formula, symmetry, case, theory, "calculated smallest direct band-gap energy E_g,dir [eV]"
scheelite-type SrMoO4, I41/a, on the r2SCAN structure, QSGW with the vertex, 6.91